| crystal | space group | case | functional | remark | result |
|---|---|---|---|---|---|
| intermetallic Ca2LaCu(1 1 0) surface | P4mm | 10.2 Å thick | vdW-DF3-opt1 | - | electronic DOS in a window of about ±0.2 eV centered on the Fermi energy 1.261 states/eV per atom |
| intermetallic TiNiCuAl | F-43m | - | r2SCAN meta-GGA | - | electronic DOS in a window of about ±0.2 eV centered on the Fermi energy 0.479 states/eV per atom; mean Fermi speed 3.307 10⁵ m/s |
| intermetallic Mg3AuAg2 | P4/mmm | - | GGA-PBEsol | - | electronic DOS in a window of about ±0.2 eV centered on the Fermi energy 0.290 states/eV per atom; arithmetic mean of the Voigt and Reuss shear moduli 35.35 GPa; VRH-averaged elastic modulus E 92.23 GPa; C11 100.3 GPa; C12 61.77 GPa; C13 71.63 GPa |
| intermetallic Ba2Pt2Al(11-20) surface | R-3m | 8.7 Å thick | HSE06 hybrid DFT | - | electronic DOS in a window of about ±0.2 eV centered on the Fermi energy 0.605 states/eV per atom |
| Hf4RhPd | Cmmm | (100) surface, 9.2 Å film | BEEF-vdW | - | electronic DOS in a window of about ±0.2 eV centered on the Fermi energy 0.809 states/eV per atom |
| intermetallic Y4Ru2Ag(10-11) surface | R-3m | 8.2 Å thick | r2SCAN meta-GGA | - | electronic DOS in a window of about ±0.2 eV centered on the Fermi energy 0.771 states/eV per atom |
| intermetallic PuIn(1 1 0) surface | P4/mmm | 6.6 Å thick | GGA-PBEsol | - | electronic DOS in a window of about ±0.2 eV centered on the Fermi energy 3.703 states/eV per atom; spin polarization P close to the Fermi level 87.81 %; largest atomic spin magnetic moment 5.234 Bohr magnetons |
| Ca2Au2AsSb | P3m1 | - | r2SCAN meta-GGA | - | electronic DOS in a window of about ±0.2 eV centered on the Fermi energy 0.048 states/eV per atom |
| TiRh2 | Cmmm | (100) surface, 7.6 Å film | HISS+SOC | - | electronic DOS in a window of about ±0.2 eV centered on the Fermi energy 0.407 states/eV per atom |
| MnFe2PdNi2 | - | (110) film, about 7 Å thick, with Re for the outermost Mn | r2SCAN meta-GGA | doubtful | electronic DOS in a window of about ±0.2 eV centered on the Fermi energy 0.835 states/eV per atom; spin polarization P close to the Fermi level -45.53 %; largest atomic spin magnetic moment 3.486 Bohr magnetons |
| intermetallic ScIrSn(10-10) surface | P-62m | 6.5 Å thick | HSE06 hybrid DFT | - | electronic DOS in a window of about ±0.2 eV centered on the Fermi energy 0.470 states/eV per atom |
| intermetallic Fe4Co5(1 0 0) surface | I4/mmm | 8.4 Å thick | GGA-PBEsol | - | electronic DOS in a window of about ±0.2 eV centered on the Fermi energy 0.920 states/eV per atom; spin polarization P close to the Fermi level -64.78 %; largest atomic spin magnetic moment 2.920 Bohr magnetons |
| TiSnSb (titanium tin antimonide) | Fddd | (0 1 0)-oriented surface, 12.1 Å thick | r²SCAN+D3(BJ)-ATM | - | electronic DOS in a window of about ±0.2 eV centered on the Fermi energy 0.598 states/eV per atom |
| Sc5GeS4(1 0 0) surface | I4/m | 8.2 Å thick | HSE06 hybrid DFT | - | electronic DOS in a window of about ±0.2 eV centered on the Fermi energy 0.360 states/eV per atom |
| intermetallic Ti5Ta(10-10) surface | P-62m | 8.7 Å thick | r²SCAN-L | doubtful: the cells may differ in a second way, such as a distortion that only some of them made, so their differences needn't come from the stated change | electronic DOS in a window of about ±0.2 eV centered on the Fermi energy 1.671 states/eV per atom |
| ScCo4Sn2Ge4 (scandium cobalt tin germanide) | I-42m | (0 0 1)-oriented surface, 4.1 Å thick | GGA-PBEsol | - | electronic DOS in a window of about ±0.2 eV centered on the Fermi energy 0.709 states/eV per atom |